{"compound": "aminated monoclinic HfO2(001), with 3.8 bridging NH2 and 3.8 bridging OH per nm²", "system": "surface Hf atom (bonded to 5 O and N, and to N of the adsorbate; 1.2 Å below the adsorbate-free surface's top heavy atom) beside intact adsorbed NH3, coverage 0.95 per nm²", "method": "HSE06 ΔSCF on r2SCAN+rVV10 geometries", "remark": "its lab check passed, but had no case like this; the surface is metastable, as it has a lower form; its calibration, in a metal, may not carry over; less sure for a transition metal in a compound", "Hf 4f7/2 core-level binding energy (CLBE, from the surface's pre-adsorption vacuum level, aligned to one measured peak) [eV]": 20.58}